Computed values

crystal, system, method, remark, result
grain boundary diffusion of Ti in bcc Mo along the Σ3(112)[1-10] symmetric tilt boundary, -, RPBE, the same calculation in r2SCAN missed its lab check, "relative energy of substitutional Ti, referenced to the most stable Ti state there 0.00 eV; energy of the Ti–vacancy complex on Mo sites above the most stable Ti configuration there 2.47 eV"
Ti diffusing along the Ir(111)/TiN(111) CSL interface (N termination), "periodic interface cell with 16:13 surface cells, 13.9° between the lattices, TiN strain 0.8% × 0.8%", DFT (PBEsol), the same calculation in r2SCAN missed its lab check; an idealized interface, "relative energy of substitutional Ti, referenced to the most stable Ti state there 1.05 eV; energy of interstitial or interstitialcy Ti above the most favourable Ti configuration there 0.00 eV"